Computed values

| crystal | symmetry | method | remark | result |
|---|---|---|---|---|
| tetragonal ZnIr₅Mg₂B₂ | P4/mbm | r2SCAN meta-GGA | - | volume 12.9 Å³ per atom |
| monoclinic Bi₄Sb₂S₉ | C2/c | HSE06 hybrid DFT | - | calculated minimum vertical gap between the valence and conduction bands 2.25 eV; calculated band gap with SOC 1.62 eV |
| orthorhombic AlCo₂Nd₂ (001) surface | Immm | r2SCAN meta-GGA | - | N₂ adsorption energy ΔE_ads in the molecular state from r2SCAN -0.83 eV |
| orthorhombic Cu₁₃Li₃ (111) surface | Amm2 | r2SCAN meta-GGA | on the LiCu3 side of (111), next to Cu and Li | dissociative chemisorption energy of H₂O with fragments on neighbouring sites at the r²SCAN level -1.75 eV |
| tetragonal GaLiPo₂ | I4̄2d | G0W0 from r2SCAN (with r2SCAN's spin-orbit coupling added) | - | calculated direct bandgap Eg,dir (G0W0 with SOC) 0.88 eV; calculated ΔEg (direct minus fundamental, SOC-corrected G0W0) 0.00 eV |
| Pd2AuBi | Fm-3m | HSE06 with spin-orbit coupling | - | calculated Eg 0.00 eV |
| tetragonal InCu₂BSe₄ | I4̄ | DD-RSH-CAM | - | calculated DD-RSH-CAM band gap 2.35 eV |
| G-phase Co₁₆Ta₆Ge₇ | - | r2SCAN meta-GGA | - | net spin moment 0.00 μ_B/atom |